DFT results

Crystal; Space group; Theory; Result
C₁₄H₂₄F₄N₄Ti; P1̄; r2SCAN with spin–orbit coupling; "SOC-induced valence-band spin splitting 0.00 meV; spin-splitting coefficient α_VB 0.00 eV Å; spin splitting of the conduction band 0.00 meV; spin-splitting coefficient α for conduction electrons 0.00 eV Å"
IrSbAs; P2₁/c; r2SCAN with spin–orbit coupling; "SOC-induced valence-band spin splitting 0.00 meV; spin-splitting coefficient α_VB 0.00 eV Å; spin splitting of the conduction band 0.00 meV; spin-splitting coefficient α for conduction electrons 0.00 eV Å"
Y₂SiO₅; Pnma; r2SCAN with spin–orbit coupling; "SOC-induced valence-band spin splitting 0.00 meV; spin-splitting coefficient α_VB 0.00 eV Å; spin splitting of the conduction band 0.00 meV; spin-splitting coefficient α for conduction electrons 0.00 eV Å"
MgGaF5; Immm; r2SCAN with spin–orbit coupling; "SOC-induced valence-band spin splitting 0.00 meV; spin-splitting coefficient α_VB 0.00 eV Å; spin splitting of the conduction band 0.00 meV; spin-splitting coefficient α for conduction electrons 0.00 eV Å"
(NH₄)₂Mg₃(SO₄)₃(OH)₂·2H₂O; Cmc2₁; r2SCAN with spin–orbit coupling; "SOC-induced valence-band spin splitting 0.00 meV; spin splitting of the conduction band 0.00 meV"
K₂LaBiTe₄; P2/m; r2SCAN with spin–orbit coupling; "SOC-induced valence-band spin splitting 0.00 meV; spin-splitting coefficient α_VB 0.00 eV Å; spin splitting of the conduction band 0.00 meV; spin-splitting coefficient α for conduction electrons 0.00 eV Å"
Cs₃NaTh₂S₆; C2/m; r2SCAN with spin–orbit coupling; "SOC-induced valence-band spin splitting 0.00 meV; spin-splitting coefficient α_VB 0.00 eV Å; spin splitting of the conduction band 0.00 meV; spin-splitting coefficient α for conduction electrons 0.00 eV Å"
SrGa2Br8; C2/m; r2SCAN with spin–orbit coupling; "SOC-induced valence-band spin splitting 0.00 meV; spin-splitting coefficient α_VB 0.00 eV Å; spin splitting of the conduction band 0.00 meV; spin-splitting coefficient α for conduction electrons 0.00 eV Å"
SrCaAg₂Br₆; R3; r2SCAN with spin–orbit coupling; "SOC-induced valence-band spin splitting 7 meV; spin splitting of the conduction band 0.00 meV"
LiSrP; P6̄m2; r2SCAN with spin–orbit coupling; "SOC-induced valence-band spin splitting 0.00 meV; spin splitting of the conduction band 3 meV; spin-splitting coefficient α for conduction electrons 0.08 eV Å"
NaTlB₂Br₈; R3̄; r2SCAN with spin–orbit coupling; "SOC-induced valence-band spin splitting 0.00 meV; spin-splitting coefficient α_VB 0.00 eV Å; spin splitting of the conduction band 0.00 meV; spin-splitting coefficient α for conduction electrons 0.00 eV Å"
Rb₂CuAs; Cmcm; r2SCAN with spin–orbit coupling; "SOC-induced valence-band spin splitting 0.00 meV; spin-splitting coefficient α_VB 0.00 eV Å; spin splitting of the conduction band 0.00 meV; spin-splitting coefficient α for conduction electrons 0.00 eV Å"
NaTl₂InCl₆; P2₁/c; r2SCAN with spin–orbit coupling; "SOC-induced valence-band spin splitting 0.00 meV; spin-splitting coefficient α_VB 0.00 eV Å; spin splitting of the conduction band 0.00 meV; spin-splitting coefficient α for conduction electrons 0.00 eV Å"
Sc(SeO₃)(OH); P1̄; r2SCAN with spin–orbit coupling; "SOC-induced valence-band spin splitting 0.00 meV; spin-splitting coefficient α_VB 0.00 eV Å; spin splitting of the conduction band 0.00 meV; spin-splitting coefficient α for conduction electrons 0.00 eV Å"
Sr₂(CN₂)ICl; Cm; r2SCAN with spin–orbit coupling; "SOC-induced valence-band spin splitting 0.00 meV; spin-splitting coefficient α_VB 0.05 eV Å; spin splitting of the conduction band 0.00 meV"
PbIn₂O₅; Cmcm; r2SCAN with spin–orbit coupling; "SOC-induced valence-band spin splitting 0.00 meV; spin-splitting coefficient α_VB 0.00 eV Å; spin splitting of the conduction band 0.00 meV; spin-splitting coefficient α for conduction electrons 0.00 eV Å"
SrAg₂GeS₄; Pmn2₁; r2SCAN with spin–orbit coupling; "SOC-induced valence-band spin splitting 0.00 meV; spin splitting of the conduction band 0.00 meV"
Na2Sr(CO3)2; R-3; r2SCAN with spin–orbit coupling; "SOC-induced valence-band spin splitting 0.00 meV; spin-splitting coefficient α_VB 0.00 eV Å; spin splitting of the conduction band 0.00 meV; spin-splitting coefficient α for conduction electrons 0.00 eV Å"
Zn4AsNCl2; I-4; r2SCAN with spin–orbit coupling; "SOC-induced valence-band spin splitting 28 meV; spin splitting of the conduction band 0.00 meV"
CsInSb; C2/m; r2SCAN with spin–orbit coupling; "SOC-induced valence-band spin splitting 0.00 meV; spin-splitting coefficient α_VB 0.00 eV Å; spin splitting of the conduction band 0.00 meV; spin-splitting coefficient α for conduction electrons 0.00 eV Å"
C₂₈H₂₆N₄NiS₄; P1̄; r2SCAN with spin–orbit coupling; "SOC-induced valence-band spin splitting 0.00 meV; spin-splitting coefficient α_VB 0.00 eV Å; spin splitting of the conduction band 0.00 meV; spin-splitting coefficient α for conduction electrons 0.00 eV Å"
KSnS₃; P1̄; r2SCAN with spin–orbit coupling; "SOC-induced valence-band spin splitting 0.00 meV; spin-splitting coefficient α_VB 0.00 eV Å; spin splitting of the conduction band 0.00 meV; spin-splitting coefficient α for conduction electrons 0.00 eV Å"
Y₄C₇; P2₁/c; r2SCAN with spin–orbit coupling; "SOC-induced valence-band spin splitting 0.00 meV; spin-splitting coefficient α_VB 0.00 eV Å; spin splitting of the conduction band 0.00 meV; spin-splitting coefficient α for conduction electrons 0.00 eV Å"
CsBrO₃; R3m; r2SCAN with spin–orbit coupling; "SOC-induced valence-band spin splitting 4 meV; spin-splitting coefficient α_VB 0.08 eV Å; spin splitting of the conduction band 7 meV; spin-splitting coefficient α for conduction electrons 0.16 eV Å"
Ca₃In₂Sb₄; Pnnm; r2SCAN with spin–orbit coupling; "SOC-induced valence-band spin splitting 0.00 meV; spin-splitting coefficient α_VB 0.00 eV Å; spin splitting of the conduction band 0.00 meV; spin-splitting coefficient α for conduction electrons 0.00 eV Å"
(H₃O)₂HfF₆; P3̄m1; r2SCAN with spin–orbit coupling; "SOC-induced valence-band spin splitting 0.00 meV; spin-splitting coefficient α_VB 0.00 eV Å; spin splitting of the conduction band 0.00 meV; spin-splitting coefficient α for conduction electrons 0.00 eV Å"
NaGaO₂; R3̄m; r2SCAN with spin–orbit coupling; "SOC-induced valence-band spin splitting 0.00 meV; spin-splitting coefficient α_VB 0.00 eV Å; spin splitting of the conduction band 0.00 meV; spin-splitting coefficient α for conduction electrons 0.00 eV Å"
AgC₂N₃; Pnma; r2SCAN with spin–orbit coupling; "SOC-induced valence-band spin splitting 0.00 meV; spin-splitting coefficient α_VB 0.00 eV Å; spin splitting of the conduction band 0.00 meV; spin-splitting coefficient α for conduction electrons 0.00 eV Å"
RbAlW₂O₈; P3̄m1; r2SCAN with spin–orbit coupling; "SOC-induced valence-band spin splitting 0.00 meV; spin-splitting coefficient α_VB 0.00 eV Å; spin splitting of the conduction band 0.00 meV; spin-splitting coefficient α for conduction electrons 0.00 eV Å"
Ag₃TeI; R3; r2SCAN with spin–orbit coupling; "SOC-induced valence-band spin splitting 240 meV; spin splitting of the conduction band 47 meV; spin-splitting coefficient α for conduction electrons 0.67 eV Å"
Cu₃Ta₇O₁₉; P6₃/m; r2SCAN with spin–orbit coupling; "SOC-induced valence-band spin splitting 0.00 meV; spin-splitting coefficient α_VB 0.00 eV Å; spin splitting of the conduction band 0.00 meV; spin-splitting coefficient α for conduction electrons 0.00 eV Å"
C₂H₈Br₂N₂Zn; Ima2; r2SCAN with spin–orbit coupling; "SOC-induced valence-band spin splitting 28 meV; spin-splitting coefficient α_VB 0.16 eV Å; spin splitting of the conduction band 3 meV"